Within HSE06, a complex of N incorporated on the O sublattice and Ge incorporated on the Y sublattice in cubic Y2O3 [#206] is found to have a metastable transition level ε(2+/3+) measured from the VBM of 1.97 eV, a metastable transition level ε(2+/3+) measured down from the CBM of 3.69 eV, a metastable transition level ε(+/2+) measured from the VBM of 1.74 eV, a metastable transition level ε(+/2+) measured down from the CBM of 3.92 eV, a metastable transition level ε(−/0) measured from the VBM of 4.55 eV and a metastable transition level ε(−/0) measured down from the CBM of 1.11 eV.